At the r²SCAN+rVV10 level, a free-standing (110) film of 6 cation layers cut from polar orthorhombic (Pca21) ZrO2 (polar axis c, bare) (remark: not checked against measurements) shows a mean surface M–(μ_2-O) bond distance of 2.01 Å, an average q<sub>Bader</sub> of surface O bound to 2 cations of -1.25 e, a mean surface M–(μ_3-O) bond distance of 2.12 Å and an average q<sub>Bader</sub> of surface O bound to 3 cations of -1.32 e.
According to r²SCAN+rVV10, a Pca2_1 HfO<sub>2</sub> (111) slab in vacuum (5 cation layers) (polar c axis, -3% in-plane biaxial strain, 1 OH⁻ on the P+ face and 1 H⁺ on the P− face per 42 Å²) (remark: not checked against measurements) has an average bond length of 2-fold coordinated O at the negative polar surface of 1.98 Å, an average Bader charge of O bonded to 2 cations at the negative polar face of -1.27 e, an average bond length of 3-fold coordinated O at the negative polar surface of 2.11 Å, an average Bader charge of O bonded to 3 cations at the negative polar face of -1.32 e, an average bond length of 4-fold coordinated O at the negative polar surface of 2.15 Å and an average Bader charge of O bonded to 4 cations at the negative polar face of -1.32 e.
At the r²SCAN+rVV10 level, a Pca2_1 Hf<sub>0.5</sub>Zr<sub>0.5</sub>O<sub>2</sub> (111) slab in vacuum (2 cation layers) (c-axis polarization, plane-by-plane Hf/Zr alternation, 1×2 surface supercell, 1 extra O²⁻ on the positive surface and as many missing from the negative surface per 91 Å²) (remark: not checked against measurements; it may have no barrier to the lower form; only metastable) shows a mean cation–O bond length for 2-coordinate O on the positively polarized surface of 2.03 Å, an avg. Bader charge of O (CN = 2, +P surface) of -1.27 e, a mean cation–O bond length for 3-coordinate O on the positively polarized surface of 2.15 Å, an avg. Bader charge of O (CN = 3, +P surface) of -1.32 e, a mean cation–O bond length for 4-coordinate O on the positively polarized surface of 2.21 Å and an avg. Bader charge of O (CN = 4, +P surface) of -1.34 e.